- Ba2SrScO6 (space group #225), at 6 gigapascals: r2SCAN+rVV10 mean density of states in a window of roughly ±0.2 eV centred on EF 1.403 states/eV per atom
- CaTiF6 (space group Fm-3m): r²SCAN a-axis lattice constant 8.258 angstrom, ρ_calc 2.382 g/cm3, average distance from each atom to its closest neighbor 1.922 angstrom